Computed values

WMo3S3Te5 (Pm) / rev-vdW-DF2 / shortest distance from Mo to its first shell of neighbours: 2.417 Å / longest distance from Mo to its first shell of neighbours: 2.747 Å
cesium lutetium hafnium oxide (CsLuHf2O6) (#25) / MACE-MPA-0 (machine-learned potential) / volume: 15.4 Å³/atom
high quartz (silicon(IV) oxide), +1% biaxial strain in the (0001) plane / HSE06@PBE / computed band gap: 7.43 eV; vs experimental value: unstrained SiO2 (hexagonal, P3121): band gap = 8.9 eV (direct)
PbSiP2 (R3m) / rev-vdW-DF2 / lattice constant a: 3.759 Å / lattice constant c: 25.73 Å / density: 4.703 g/cm³ / mean distance to the nearest neighbour: 2.356 Å